trigonal RuCu₈Al₃ [#156], neutral aluminum monovacancy (next to 13 Cu and 1 Ru), 48-atom supercell / rMS-RPBEl / N(E) within ~0.4 eV of E_F 0.350 states/eV per atom
Rh2Sb [Pnma], (100) surface, 5.7 Å film / N12 / N(E) within ~0.4 eV of E_F 1.035 states/eV per atom
orthorhombic AuF₂ [#64], zinc-for-gold substitution, site fraction 1/8 / rVV10 / N(E) within ~0.4 eV of E_F 0.437 states/eV per atom
trigonal PbSnS₂ [#156] / rVV10 / N(E) within ~0.4 eV of E_F 0.046 states/eV per atom
triclinic Hf₂Ta₅MoC₆ [#1], neutral tantalum monovacancy (site 4 of 5), 28-atom supercell / DFT-PBEsol / N(E) within ~0.4 eV of E_F 0.345 states/eV per atom
tetragonal Cu₂STe [#122], neutral sulfur antisite on the copper site, 32-atom supercell / DFT-r2SCAN / N(E) within ~0.4 eV of E_F 0.612 states/eV per atom
monoclinic ZrTa₃Ir₄Si₄ [#6], neutral iridium monovacancy (site 3 of 4), 24-atom supercell / vdW-DF-cx / N(E) within ~0.4 eV of E_F 0.444 states/eV per atom
monoclinic Sc₂IrNi₂Pt [#12] / DFT-HSE06 / N(E) within ~0.4 eV of E_F 0.608 states/eV per atom / polycrystalline shear modulus in the Voigt-Reuss-Hill approximation 71.50 GPa / Young's modulus (Voigt–Reuss–Hill average) 190.0 GPa / highest Γ-point phonon frequency of the simulation cell 328.9 cm-1 / VRH Poisson's ratio 0.329 / aggregate compressional wave velocity V_P 5.069 km/s